Computed values

We ran DFT-LDA on GeSiO4(010) (space group Cmmm, No. 65) (thickness t = 6.1 Å) and found that its VBM depth below vacuum is 8.26 eV.